DFT results

HSE06 predicts that InGaAl6As6BiSb (Cm) (remark: doubtful: it includes the strain energy of another functional's geometry) has a mixing energy relative to In2Al6As6BiSb and Ga2Al6As6BiSb in the Cm structure of -0.986 meV per atom.